DFT results

compound; space group; system; theory; solution energy of Sn [eV]; solution energy of Sn referenced to its chemical potential at saturation [eV]; Sn impurity relaxation volume Ω_rel [Å³]
Fe3Ir2; C2/m; Sn at infinite dilution; r2SCAN meta-GGA; 0.51; 0.82; 8.3